Calculated properties

V2FePt6 (P-62m) by r2SCAN => states at the Fermi level per eV per atom of its element (V 3d) 1.01, states at the Fermi level per eV per atom of its element (Fe 3d) 0.74, states at the Fermi level per eV per atom of its element (Pt 5d) 0.34
hexagonal intermetallic Sr6PtBi2 (P-62m, hexagonal) by r2SCAN+rVV10 => states at the Fermi level per eV per atom of its element (Sr 4d) 0.31, states at the Fermi level per eV per atom of its element (Pt 5d) 0.043, states at the Fermi level per eV per atom of its element (Bi 6s) 0.008, states at the Fermi level per eV per atom of its element (Bi 6p) 0.11